Computed values

tetragonal ordered Ga0.2Sc0.8N in I-4 by HSE06 => calculated band gap 3.9 eV